{"formula": "AgCaO2", "sg": "Cmcm", "xc": "a learned potential, on a structure that the potential relaxed and DFT didn't", "volume by a learned potential, on a structure that it relaxed and DFT didn't [Å³ per atom]": 14.70, "formation energy by a learned potential, on a structure that it relaxed and DFT didn't [eV per atom]": -1.558, "energy above rivals by a learned potential, on a structure that it relaxed and DFT didn't [meV per atom]": 151}
{"formula": "La2Co2In", "sg": "Cmmm", "xc": "a learned potential, on a structure that the potential relaxed and DFT didn't", "volume by a learned potential, on a structure that it relaxed and DFT didn't [Å³ per atom]": 23.13, "formation energy by a learned potential, on a structure that it relaxed and DFT didn't [eV per atom]": -0.254, "energy above rivals by a learned potential, on a structure that it relaxed and DFT didn't [meV per atom]": 25}
{"formula": "Mg2AuAl3", "sg": "P63/mmc", "xc": "a learned potential, on a structure that the potential relaxed and DFT didn't", "volume by a learned potential, on a structure that it relaxed and DFT didn't [Å³ per atom]": 17.65, "formation energy by a learned potential, on a structure that it relaxed and DFT didn't [eV per atom]": -0.240, "energy above rivals by a learned potential, on a structure that it relaxed and DFT didn't [meV per atom]": 25}
{"formula": "KNaVTcO6", "sg": "P4/nmm", "xc": "a learned potential, on a structure that the potential relaxed and DFT didn't", "volume by a learned potential, on a structure that it relaxed and DFT didn't [Å³ per atom]": 10.92, "formation energy by a learned potential, on a structure that it relaxed and DFT didn't [eV per atom]": -1.971, "energy above rivals by a learned potential, on a structure that it relaxed and DFT didn't [meV per atom]": 120}
{"formula": "NaBaTaSiO6", "sg": "F-43m", "xc": "a learned potential, on a structure that the potential relaxed and DFT didn't", "volume by a learned potential, on a structure that it relaxed and DFT didn't [Å³ per atom]": 11.08, "formation energy by a learned potential, on a structure that it relaxed and DFT didn't [eV per atom]": -2.982, "energy above rivals by a learned potential, on a structure that it relaxed and DFT didn't [meV per atom]": 168}
{"formula": "Ni4Pd11ZnSe2", "sg": "P4/mmm", "xc": "a learned potential, on a structure that the potential relaxed and DFT didn't", "volume by a learned potential, on a structure that it relaxed and DFT didn't [Å³ per atom]": 14.41, "formation energy by a learned potential, on a structure that it relaxed and DFT didn't [eV per atom]": -0.178, "energy above rivals by a learned potential, on a structure that it relaxed and DFT didn't [meV per atom]": 38}
{"formula": "Nb6Si", "sg": "I4/mcm", "xc": "a learned potential, on a structure that the potential relaxed and DFT didn't", "volume by a learned potential, on a structure that it relaxed and DFT didn't [Å³ per atom]": 17.45, "formation energy by a learned potential, on a structure that it relaxed and DFT didn't [eV per atom]": -0.050, "energy above rivals by a learned potential, on a structure that it relaxed and DFT didn't [meV per atom]": 224}